First-principles data

Formula & Case & Functional & Remark & Refractive index & Double refraction & experiment \\
\hline
t-zirconium(IV) oxide & structure relaxed at the r²SCAN level & GGA-PBEsol & on the structure from r²SCAN, of the electrons alone, at long wavelengths & 2.36 & 0.146 & ZrO2 (phase not stated): size of the birefringence = 0.07; ZrO2 (tetragonal, P42/nmc): refractive index = 2.05 (film, visible region, approximate) \\